Simulation summary

Q: What does DFT (r2SCAN) give for an O atom (bonded to 1 In, 1 Ga and 1 Zn; 2.58 Å from the defect) at an O vacancy holding one H (charge -1; as H on metal; the missing O was bonded to 1 In and 3 Zn; nearest metals Zn at 1.7 Å, Zn at 1.9 Å, In at 2.0 Å, Zn at 2.1 Å and Zn at 3.3 Å) in amorphous In-Ga-Zn-O (In:Ga:Zn = 3:1:2) (remark: not checked against measurements; a learned potential made the glass; it may ionize in a larger cell; metals trap two of the electrons, and in HSE06 such forms are almost never as stable as charge +1; without the cell's charged background, about 0.2 eV higher per unit of positive charge; with the core hole its sign may differ)?
A: The O 1s binding energy shift in the initial-state approximation, relative to the O mean in the pristine film is -0.53 eV and the initial-state O 1s core-level shift (CLS) from the same atom's binding energy in the pristine structure is -0.05 eV.